Calculated properties

CuPtPS₂ in #36
functional: PBEsol
formation energy from the elements: -0.52 eV per atom

barium lithium gold arsenide (Ba₂LiAuAs₂) in #187
functional: PBEsol
density of states within about 0.2 eV of the Fermi energy: 0.025 states/eV per atom

calcium aluminum gallium oxide (CaAl₂Ga₂O₇) in #2
functional: LDA
remark: doubtful
harmonic mean of the directional hole effective masses: 1.671 m_0

Au-Sn-In compound AuSn₂In in #123
functional: TPSS
density of states within about 0.2 eV of the Fermi energy: 0.401 states/eV per atom